Simulation summary

r2SCAN-D4//ωB97X-D3(BJ) run on gas-phase reaction MoO2Br2 + SiH(NH2)3 → MoH(O)(OSi(NH2)3)Br2, second reactant: a molecular model of a hydride on nitride; surface modeled: silicon nitride (remark: not checked against measurements; the new group bends back onto the metal, which a surface may not allow) finished: reaction enthalpy at 298 K = -101.8 kJ/mol
PBEsol + non-self-consistent spin-orbit coupling on rescaled r2SCAN geometries run on MoP in P-6m2, free-standing 2.39 nm thick (0001) film, 15 atomic layers, both faces Mo-terminated, 300 K, current along [11-20] (remark: not checked against measurements) finished: ballistic conductance per width = 19.2 G₀/nm, ballistic conductance per cross-sectional area = 0.630 ×10¹⁵ S/m², ratio to the bulk's ballistic conductance per area = 1.00, ratio to the bulk's conductivity (at the same constant relaxation time) = 0.667
B3LYP-D4/C-PCM run on Si–O bond cleavage in SiF3-OSi(OH)2F (a cluster model of SiO2) by F⁻ in aqueous solution, 3 extra explicit H2O, [etchant] = 1 M, associative pathway (remark: this method missed its lab check) finished: Gibbs energy rise at 25 °C (between the two points that set ωB97M-V's barrier) = 50.7 kJ/mol
DFT (r2SCAN) run on cubic Cu (copper) in Fm-3m, substitutional W on the Cu site at the (111) extrinsic stacking fault finished: Bader charge of W (on the site nearest the fault plane) = 0.59 e, distance from W to its nearest atom (on the site nearest the fault plane) = 2.563 Å, Bader charge of W (far from the fault) = 0.58 e, distance from W to its nearest atom (far from the fault) = 2.564 Å, relaxation volume (far from the fault) = 5.8 Å³
hybrid DFT (HSE06) run on monoclinic zirconium(IV) oxide, H(i)–F(O) pair, charge +1, spin 1/2, on the O site with 3 Zr at a mean 2.09 Å, about C1 symmetry, nucleus: Zr with 7 O at 2.05 to 2.25 Å, 3.34 Å from the atom with the most spin (remark: hardly checked against measurements for such a metal; this charge is never the stable one; much of the isotropic part may be the PAW potential's error; the isotropic part is numerically unsure by about 3 MHz; the orbital term is left out, and may be large; the isotropic part lacks core polarization) finished: principal ⁹¹Zr hyperfine value (smallest in size) = -6.14 MHz, principal ⁹¹Zr hyperfine value (middle in size) = -8.89 MHz, principal ⁹¹Zr hyperfine value (largest in size) = -9.09 MHz
optB86b-vdW run on a 4-layer stack of GaSe in AbbA BccB AbbA BccB stacking, sites lettered from the bottom, anions in capitals (remark: not checked against measurements) finished: lattice constant (fixed at the lone layer's) = 3.773 Å, interlayer binding energy (per interface) = 18.73 meV/Å², electrostatic potential step (vacuum above minus below) = -23.6 mV, out-of-plane 2D polarization (positive upward) = -0.209 pC/m
ωB97M-V//ωB97X-D3(BJ) run on gaseous SiH2Et, name: ethyldihydridosilicon finished: change in the cation's energy on relaxing from the neutral's geometry = -1.02 eV, change in the anion's energy on relaxing from the neutral's geometry = -0.50 eV
DFT (PBEsol) run on 2-atom copper cluster on the α-cristobalite SiO2(101) surface functionalized with 4.9 Si-CH3 groups/nm², no chemical reaction with the support (remark: the same calculation in r2SCAN+rVV10 missed its lab check) finished: energy of the heaped or upright form less the flat-lying form = -0.20 eV